Calculated properties

Y$_2$PdGa in P2$_1$/m, monoclinic | linear response in r2SCAN | electron-phonon coupling λ: 0.41